DFT results

Crystal & Symmetry & System & Method & Result \\
\hline
Na₂CuAs & Cmcm & +2% uniaxial strain along [001] & PBEsol & ΔE vs. the undeformed cell 1.214 meV per atom; uniaxial stress (+ tensile, − compressive) 0.924 GPa \\
Sr2Au & Fm-3m & on the lattice of Ba2Au & PBEsol & calculated bandgap 0.0 eV \\